Relaxed structures from a DFT study of PtSi (Pnma); MnP-type structure, axes b < a < c, in shear on (101) along [010]

They can include metastable forms, forms that only their symmetry keeps from distorting, and reference structures, such as a clean host or a free molecule. Many lattices were held, and may come from another functional.

The crystal (PtSi), relaxed in r2SCAN with its shear strain held at 1.4% and its other strains free:
{"group": "P-1", "cell": {"a": 3.611, "b": 5.614, "c": 5.951, "alpha": 90.0, "beta": 89.61, "gamma": 89.27}, "sites": [["Pt", "2i", 0.2477, 0.993, 0.1939], ["Pt", "2i", 0.2511, 0.4931, 0.3061], ["Si", "2i", 0.2462, 0.6778, 0.9175], ["Si", "2i", 0.2509, 0.1779, 0.5825]]}

The crystal (PtSi), relaxed in r2SCAN with its shear strain held at 3.5% and its other strains free:
{"group": "P-1", "cell": {"a": 3.614, "b": 5.62, "c": 5.947, "alpha": 89.99, "beta": 89.04, "gamma": 88.15}, "sites": [["Pt", "2i", 0.2439, 0.9923, 0.1939], ["Pt", "2i", 0.2529, 0.4925, 0.3062], ["Si", "2i", 0.2402, 0.6771, 0.9177], ["Si", "2i", 0.2527, 0.1778, 0.5825]]}

The crystal (PtSi), relaxed in r2SCAN with its shear strain held at 7% and its other strains free:
{"group": "P-1", "cell": {"a": 3.625, "b": 5.646, "c": 5.931, "alpha": 89.95, "beta": 88.18, "gamma": 86.22}, "sites": [["Pt", "2i", 0.2371, 0.9896, 0.1936], ["Pt", "2i", 0.2558, 0.4904, 0.3068], ["Si", "2i", 0.2292, 0.6742, 0.9183], ["Si", "2i", 0.2553, 0.1768, 0.5825]]}

The crystal (PtSi), relaxed in r2SCAN with its shear strain held at 10.5% and its other strains free:
{"group": "P-1", "cell": {"a": 3.64, "b": 5.701, "c": 5.902, "alpha": 89.89, "beta": 87.53, "gamma": 84.12}, "sites": [["Pt", "2i", 0.231, 0.9857, 0.1933], ["Pt", "2i", 0.2569, 0.4876, 0.3075], ["Si", "2i", 0.2182, 0.6703, 0.919], ["Si", "2i", 0.2563, 0.1754, 0.582]]}

The crystal (PtSi), relaxed in r2SCAN with its shear strain held at 14% and its other strains free:
{"group": "P-1", "cell": {"a": 3.647, "b": 5.81, "c": 5.861, "alpha": 89.63, "beta": 87.3, "gamma": 81.74}, "sites": [["Pt", "2i", 0.2267, 0.9808, 0.1933], ["Pt", "2i", 0.2533, 0.4846, 0.3076], ["Si", "2i", 0.2106, 0.6672, 0.9197], ["Si", "2i", 0.2527, 0.1729, 0.5798]]}

The crystal (PtSi), relaxed in r2SCAN with its shear strain held at 17.5% and its other strains free:
{"group": "P-1", "cell": {"a": 3.63, "b": 5.827, "c": 5.981, "alpha": 89.1, "beta": 79.38, "gamma": 87.26}, "sites": [["Pt", "2i", 0.2214, 0.1943, 0.975], ["Pt", "2i", 0.2466, 0.3058, 0.483], ["Si", "2i", 0.2042, 0.92, 0.6665], ["Si", "2i", 0.2486, 0.5747, 0.1709]]}

The crystal (PtSi), relaxed in r2SCAN with its shear strain held at 21% and its other strains free:
{"group": "P-1", "cell": {"a": 3.515, "b": 5.807, "c": 6.361, "alpha": 87.27, "beta": 76.35, "gamma": 88.68}, "sites": [["Pt", "2i", 0.1943, 0.2065, 0.9569], ["Pt", "2i", 0.2482, 0.3018, 0.4928], ["Si", "2i", 0.18, 0.9125, 0.6706], ["Si", "2i", 0.2544, 0.5469, 0.1745]]}

The crystal (PtSi), relaxed in r2SCAN with its shear strain held at 12.25% and its other strains free:
{"group": "P-1", "cell": {"a": 3.645, "b": 5.748, "c": 5.883, "alpha": 89.79, "beta": 87.36, "gamma": 82.97}, "sites": [["Pt", "2i", 0.2287, 0.9833, 0.1933], ["Pt", "2i", 0.2555, 0.486, 0.3077], ["Si", "2i", 0.2141, 0.6686, 0.9194], ["Si", "2i", 0.2551, 0.1743, 0.5812]]}

The crystal (PtSi), relaxed in r2SCAN with its shear strain held at 15.4% and its other strains free:
{"group": "P-1", "cell": {"a": 3.644, "b": 5.847, "c": 5.87, "alpha": 89.44, "beta": 80.78, "gamma": 87.27}, "sites": [["Pt", "2i", 0.2256, 0.1934, 0.9787], ["Pt", "2i", 0.2505, 0.3071, 0.4835], ["Si", "2i", 0.2086, 0.92, 0.6668], ["Si", "2i", 0.2501, 0.5782, 0.1716]]}

The crystal (PtSi), relaxed in PBEsol with its shear strain held at 1.4% and its other strains free:
{"group": "P-1", "cell": {"a": 3.609, "b": 5.58, "c": 5.92, "alpha": 90.0, "beta": 89.6, "gamma": 89.28}, "sites": [["Pt", "2i", 0.2485, 0.9975, 0.1922], ["Pt", "2i", 0.251, 0.4975, 0.3078], ["Si", "2i", 0.2465, 0.6778, 0.9156], ["Si", "2i", 0.2504, 0.1779, 0.5844]]}

The crystal (PtSi), relaxed in PBEsol with its shear strain held at 3.5% and its other strains free:
{"group": "P-1", "cell": {"a": 3.613, "b": 5.584, "c": 5.917, "alpha": 89.97, "beta": 88.96, "gamma": 88.22}, "sites": [["Pt", "2i", 0.2457, 0.997, 0.1921], ["Pt", "2i", 0.2531, 0.4971, 0.308], ["Si", "2i", 0.2408, 0.6772, 0.9158], ["Si", "2i", 0.2519, 0.1777, 0.5845]]}

The crystal (PtSi), relaxed in PBEsol with its shear strain held at 7% and its other strains free:
{"group": "P-1", "cell": {"a": 3.622, "b": 5.605, "c": 5.906, "alpha": 89.92, "beta": 88.03, "gamma": 86.36}, "sites": [["Pt", "2i", 0.241, 0.9946, 0.1919], ["Pt", "2i", 0.256, 0.4952, 0.3085], ["Si", "2i", 0.2306, 0.6749, 0.9164], ["Si", "2i", 0.2537, 0.1769, 0.5845]]}

The crystal (PtSi), relaxed in PBEsol with its shear strain held at 10.5% and its other strains free:
{"group": "P-1", "cell": {"a": 3.639, "b": 5.648, "c": 5.88, "alpha": 89.82, "beta": 87.26, "gamma": 84.36}, "sites": [["Pt", "2i", 0.2365, 0.9908, 0.1914], ["Pt", "2i", 0.2579, 0.4922, 0.3092], ["Si", "2i", 0.2198, 0.6714, 0.9172], ["Si", "2i", 0.2542, 0.1754, 0.5844]]}

The crystal (PtSi), relaxed in PBEsol with its shear strain held at 14% and its other strains free:
{"group": "P-1", "cell": {"a": 3.655, "b": 5.728, "c": 5.838, "alpha": 89.65, "beta": 86.8, "gamma": 82.14}, "sites": [["Pt", "2i", 0.2329, 0.9862, 0.1909], ["Pt", "2i", 0.2581, 0.4891, 0.3099], ["Si", "2i", 0.2095, 0.6676, 0.9178], ["Si", "2i", 0.2521, 0.1733, 0.5835]]}

The crystal (PtSi), relaxed in PBEsol with its shear strain held at 15.75% and its other strains free:
{"group": "P-1", "cell": {"a": 3.654, "b": 5.793, "c": 5.817, "alpha": 89.45, "beta": 86.7, "gamma": 80.97}, "sites": [["Pt", "2i", 0.2313, 0.9835, 0.1907], ["Pt", "2i", 0.2571, 0.4878, 0.31], ["Si", "2i", 0.2049, 0.6664, 0.9182], ["Si", "2i", 0.2498, 0.1721, 0.5817]]}

The crystal (PtSi), relaxed in PBEsol with its shear strain held at 21% and its other strains free:
{"group": "P-1", "cell": {"a": 3.475, "b": 5.793, "c": 6.311, "alpha": 87.19, "beta": 77.02, "gamma": 87.86}, "sites": [["Pt", "2i", 0.2063, 0.201, 0.9601], ["Pt", "2i", 0.2567, 0.3049, 0.4967], ["Si", "2i", 0.1731, 0.9135, 0.6707], ["Si", "2i", 0.252, 0.5479, 0.1751]]}

The crystal (PtSi), relaxed in PBEsol with its shear strain held at 19.25% and its other strains free:
{"group": "P-1", "cell": {"a": 3.636, "b": 5.776, "c": 5.963, "alpha": 88.86, "beta": 78.73, "gamma": 86.54}, "sites": [["Pt", "2i", 0.2268, 0.1913, 0.977], ["Pt", "2i", 0.2555, 0.3093, 0.4874], ["Si", "2i", 0.1941, 0.9182, 0.6653], ["Si", "2i", 0.2468, 0.5758, 0.1708]]}

The crystal (PtSi), relaxed in PBEsol with its shear strain held at 17.5% and its other strains free:
{"group": "P-1", "cell": {"a": 3.651, "b": 5.795, "c": 5.868, "alpha": 89.22, "beta": 79.81, "gamma": 86.62}, "sites": [["Pt", "2i", 0.2297, 0.1907, 0.9806], ["Pt", "2i", 0.2562, 0.3099, 0.487], ["Si", "2i", 0.2001, 0.9184, 0.6655], ["Si", "2i", 0.2475, 0.5796, 0.1711]]}

The crystal (PtSi), relaxed in RPBE with its shear strain held at 1.4% and its other strains free:
{"group": "P-1", "cell": {"a": 3.646, "b": 5.688, "c": 6.021, "alpha": 90.0, "beta": 89.64, "gamma": 89.24}, "sites": [["Pt", "2i", 0.2482, 0.9931, 0.1943], ["Pt", "2i", 0.2504, 0.4931, 0.3057], ["Si", "2i", 0.2466, 0.6783, 0.9174], ["Si", "2i", 0.2502, 0.1784, 0.5826]]}

The crystal (PtSi), relaxed in RPBE with its shear strain held at 3.5% and its other strains free:
{"group": "P-1", "cell": {"a": 3.649, "b": 5.695, "c": 6.016, "alpha": 89.98, "beta": 89.06, "gamma": 88.13}, "sites": [["Pt", "2i", 0.2446, 0.9924, 0.1942], ["Pt", "2i", 0.2521, 0.4925, 0.3059], ["Si", "2i", 0.2407, 0.6776, 0.9176], ["Si", "2i", 0.2519, 0.1781, 0.5826]]}

The crystal (PtSi), relaxed in RPBE with its shear strain held at 7% and its other strains free:
{"group": "P-1", "cell": {"a": 3.66, "b": 5.722, "c": 6.001, "alpha": 89.94, "beta": 88.23, "gamma": 86.17}, "sites": [["Pt", "2i", 0.2384, 0.9897, 0.194], ["Pt", "2i", 0.2542, 0.4905, 0.3064], ["Si", "2i", 0.2303, 0.6749, 0.9181], ["Si", "2i", 0.254, 0.1772, 0.5826]]}

The crystal (PtSi), relaxed in RPBE with its shear strain held at 10.5% and its other strains free:
{"group": "P-1", "cell": {"a": 3.673, "b": 5.783, "c": 5.97, "alpha": 89.83, "beta": 87.63, "gamma": 84.04}, "sites": [["Pt", "2i", 0.233, 0.9857, 0.1937], ["Pt", "2i", 0.2544, 0.4874, 0.3069], ["Si", "2i", 0.2202, 0.6715, 0.9189], ["Si", "2i", 0.254, 0.1754, 0.5819]]}

The crystal (PtSi), relaxed in RPBE with its shear strain held at 14% and its other strains free:
{"group": "P-1", "cell": {"a": 3.678, "b": 5.897, "c": 5.931, "alpha": 89.57, "beta": 87.4, "gamma": 81.67}, "sites": [["Pt", "2i", 0.2288, 0.9811, 0.1937], ["Pt", "2i", 0.2506, 0.4844, 0.3066], ["Si", "2i", 0.2128, 0.6688, 0.9197], ["Si", "2i", 0.25, 0.1729, 0.5795]]}

The crystal (PtSi), relaxed in RPBE with its shear strain held at 17.5% and its other strains free:
{"group": "P-1", "cell": {"a": 3.663, "b": 5.899, "c": 6.06, "alpha": 89.08, "beta": 79.36, "gamma": 87.28}, "sites": [["Pt", "2i", 0.2237, 0.1947, 0.9761], ["Pt", "2i", 0.2441, 0.3048, 0.4825], ["Si", "2i", 0.2067, 0.9205, 0.6681], ["Si", "2i", 0.2458, 0.5749, 0.171]]}

The crystal (PtSi), relaxed in RPBE with its shear strain held at 21% and its other strains free:
{"group": "P-1", "cell": {"a": 3.549, "b": 5.882, "c": 6.428, "alpha": 87.38, "beta": 76.43, "gamma": 88.53}, "sites": [["Pt", "2i", 0.197, 0.2062, 0.9586], ["Pt", "2i", 0.2479, 0.3013, 0.4925], ["Si", "2i", 0.1811, 0.9136, 0.6714], ["Si", "2i", 0.2528, 0.5478, 0.1751]]}

The crystal (PtSi), relaxed in RPBE with its shear strain held at 15.75% and its other strains free:
{"group": "P-1", "cell": {"a": 3.674, "b": 5.912, "c": 5.972, "alpha": 89.36, "beta": 80.5, "gamma": 87.33}, "sites": [["Pt", "2i", 0.2266, 0.1939, 0.9786], ["Pt", "2i", 0.2479, 0.306, 0.4832], ["Si", "2i", 0.2095, 0.9201, 0.6681], ["Si", "2i", 0.2478, 0.5777, 0.1718]]}
